Computed values

(100) ordered BaHf0.75Ti0.25O3 surface (Amm2), BaO termination above TiO2 and, on the other side, HfO2 termination above BaO, HfO2, BaO and HfO2 by DFT (r2SCAN) → mean surface energy 1.16 J/m², filled surface states above valence top 0.80 eV, mean tensile surface stress averaged over directions 2.0 N/m
La2MgPd4Al3 (P-4m2), (001) surface, ending in half a plane of Pd over La and, on the other side, ending in half a plane of Pd over MgAl by DFT (r2SCAN) → mean surface energy 1.21 J/m², mean tensile surface stress averaged over directions 0.3 N/m
(010) Ti3Mn2RuSi3 surface (Amm2), Mn termination above Si and, on the other side, TiRuSi termination above Mn by DFT (r2SCAN) → mean surface energy 2.39 J/m², mean tensile surface stress averaged over directions 1.9 N/m
Sr2Nb5O9 (P4/mmm), (101) surface, ending in 2 O over Nb2O2 and, on the other side, ending in SrNbO over NbO by DFT (r2SCAN) → mean surface energy 1.65 J/m², mean tensile surface stress averaged over directions 1.6 N/m
Ti2GaN (P63/mmc), (10-11) surface, ending in N over Ga and, on the other side, ending in Ga over Ti by DFT (r2SCAN) → mean surface energy 2.02 J/m², mean tensile surface stress averaged over directions 1.2 N/m
Ti8CN4 (R-3m), (01-12) surface, ending in Ti4CN2 over Ti4N2 and, on the other side, ending in Ti4N2 over Ti4CN2 by DFT (r2SCAN) → mean surface energy 1.89 J/m², mean tensile surface stress averaged over directions 3.0 N/m
(111) ZrNi4In surface (F-43m), half a layer of In termination above Ni and, on the other side, half a layer of In termination above 3 Ni by DFT (r2SCAN) → mean surface energy 1.99 J/m², mean tensile surface stress averaged over directions 2.5 N/m
(10-11) BaNi9P5 surface (P63/mmc), 2 Ni termination above 2 P and, on the other side, Ni termination above P by DFT (r2SCAN) → mean surface energy 1.44 J/m², mean tensile surface stress averaged over directions 1.0 N/m
(110) BiCu2O4 surface (I41/a), O termination above Bi and, on the other side, O termination above 2 Cu by DFT (r2SCAN) → mean surface energy 0.96 J/m², mean tensile surface stress averaged over directions 0.6 N/m
(001) BaAl2Si2 surface (Cmcm), Ba termination above Si and, on the other side, Si termination above Al by DFT (r2SCAN) → mean surface energy 0.89 J/m², mean tensile surface stress averaged over directions -0.3 N/m
(10-10) kagome FeSn surface, Sn termination above 2 Fe and, on the other side, FeSn termination above Sn by DFT (r2SCAN) → mean surface energy 1.09 J/m², mean tensile surface stress averaged over directions 0.8 N/m
(111) Fe14CoGe surface (Cmmm), Fe7Ge termination above Fe7Co and, on the other side, Fe7Co termination above Fe7Ge by DFT (r2SCAN) → mean surface energy 2.38 J/m², mean tensile surface stress averaged over directions 2.0 N/m